Formula & System & Theory & Remark & Result \\
\hline
a-SiO$_2$ (4.1 OH/nm²) & MoO2Cl2 adsorbed on a full inhibitor layer of 1,2,4-triazole (bound by triazole + OH* → C2H2N3* + H2O; 3.4 per nm²), 1.45 nm² surface unit cell, gas-phase pressure of 10 Pa & transition-state theory on optB88-vdW//r2SCAN+rVV10 & not checked against measurements; one patch of a glass that a learned potential made; the slab has a lower form; with estimated vibrations & log₁₀ of the equilibrium fractional surface coverage of the undissociated molecule at 400 °C, reactions excluded -6.0 \\
a-Al$_2$O$_3$ (7.2 OH/nm²) & MoO2Cl2 adsorbed on a full inhibitor layer of bis(dimethylamino)dimethylsilane (bound by SiMe2(NMe2)2 + H* → SiC4H12N* + C2H7N; 1.8 per nm²), less one molecule per cell,, 1.11 nm² surface unit cell, gas-phase pressure of 10 Pa & transition-state theory on r2SCAN+rVV10 & not checked against measurements; one patch of a glass that a learned potential made; the slab has a lower form; with estimated vibrations & log₁₀ of the equilibrium fractional surface coverage of the undissociated molecule at 400 °C, reactions excluded -2.9 \\
amorphous Si3N4 with 4.3 F and 4.3 NH per nm² & RuO4 adsorbed, 1.16 nm² cell, gas at 10 Pa & transition-state theory on optB88-vdW//r2SCAN+rVV10 & not checked against measurements; one patch of a glass that a learned potential made; the slab has a lower form & log₁₀ of the equilibrium fractional surface coverage of the undissociated molecule at 250 °C, reactions excluded -6.0 \\
clean W(110) & methoxo(methyl)bis(methylcyclopentadienyl)hafnium adsorbed on a full inhibitor layer of 3-hexyne (bound by hexyne → C6H9* + ½ H2; 3.4 per nm²), less one molecule per cell,, 1.48 nm² surface unit cell, gas-phase pressure of 10 Pa & transition-state theory on optB88-vdW//r2SCAN+rVV10 & not checked against measurements; with estimated vibrations & log₁₀ of the equilibrium fractional surface coverage of the undissociated molecule at 250 °C, reactions excluded -4.6 \\
clean Ru(0001) & tetrakis(dimethylamido)hafnium adsorbed on a full inhibitor layer of 1,3-dimethylimidazol-2-ylidene (bound by IMe → C5H7N2* + ½ H2; 3.8 per nm²), less one molecule per cell,, 1.57 nm² surface unit cell, gas-phase pressure of 10 Pa & transition-state theory on optB88-vdW//r2SCAN+rVV10 & not checked against measurements; with estimated vibrations & log₁₀ of the equilibrium fractional surface coverage of the undissociated molecule at 250 °C, reactions excluded -4.4 \\
a-HfO$_2$ (6.7 OH/nm²) & AsH3 adsorbed, 1.19 nm² surface unit cell, gas-phase pressure of 10 Pa & transition-state theory on r2SCAN+rVV10 & not checked against measurements; one patch of a glass that a learned potential made & log₁₀ of the equilibrium fractional surface coverage of the undissociated molecule at 250 °C, reactions excluded -6.3 \\
a-TiO$_2$ (4.1 OH/nm²) & MoCl5 adsorbed on a full inhibitor layer of acetylacetone (enol) (bound by Hacac + OH* → C5H7O2* + H2O; 2.0 per nm²), 1.46 nm² surface unit cell, gas-phase pressure of 10 Pa & transition-state theory on r2SCAN+rVV10 & not checked against measurements; one patch of a glass that a learned potential made; with estimated vibrations & log₁₀ of the equilibrium fractional surface coverage of the undissociated molecule at 400 °C, reactions excluded -6.9 \\
clean Mo(110) & MoCl5 adsorbed on a full inhibitor layer of ethanethiol (bound by EtSH → C2H5S* + ½ H2; 5.9 per nm²), 1.54 nm² surface unit cell, gas-phase pressure of 10 Pa & transition-state theory on rev-vdW-DF2//r2SCAN+rVV10 & not checked against measurements; each molecule is taken to wait as the bound ion; the adsorbed precursor is ionized, so this holds only at about one per cell; with estimated vibrations & log₁₀ of the equilibrium fractional surface coverage of the undissociated molecule at 400 °C, reactions excluded 0.0 \\